crystal; symmetry; case; method; 3rd-order/2nd-order force ratio in percent for thermal displacements with classical statistics; 4ph percentage of the scattering rate of heat-carrying modes; tunnelling contribution as a percentage of thermal conductivity
BiScIrO6; P-31c; temperature: 600 K; r²SCAN; 23; 19; 35